RuNiSn₄ in R3̄m
functional: BEEF-vdW
heat of formation: -0.09 eV atom⁻¹